Calculated properties

compound; case; method; remark; result
dissociative electron capture by PI yielding P⁻ + I in the gas phase; -; ωB97M-V//ωB97X-D3(BJ); not checked against measurements; thermochemical threshold energy at 0 K 1.35 eV
cation–anion codoped Pca2₁ HfO2 (La on 6.25% of cation sites, F on 3.12% of anion sites); cell and ions relaxed to zero stress, single Hf30La2O62F2 SQS cell; r²SCAN+rVV10; -; "mean Born effective charge of La 4.34 e; mean Born effective charge of Hf 5.18 e; mean Born effective charge of O -2.59 e; mean Born effective charge of F -1.59 e"
non-crystalline InGaZnO4; "Zn atom (bonded to 5 O; 2.51 Å from the defect) at interstitial H (charge +1; as a hydroxyl; nearest metals Ga at 2.4 Å, Zn at 2.5 Å, Zn at 2.7 Å, Zn at 2.8 Å and Ga at 2.9 Å)"; HSE06 on r²SCAN geometries; "such values missed their lab check; a learned potential made the glass; includes a lasting rearrangement of the glass"; quadrupole coupling C_Q of ⁶⁷Zn 27.5 MHz
intermediate IM2 in the attack of NH3 on Si(OH)2F-OSi(OH)3 (a molecular model of SiO2) leading to Si–O cleavage in water; "3 further explicit waters, etchant at 1 mol/L, associative path; at this point: adduct"; ωB97M-V/SMD//B3LYP-D4; -; "Si-O Wiberg bond order (bond to the leaving group) 0.58; intrinsic atomic orbital charge on the central Si 1.86 e; intrinsic atomic orbital charge on the leaving O -1.05 e; Si-N Wiberg bond order (new bond) 0.44"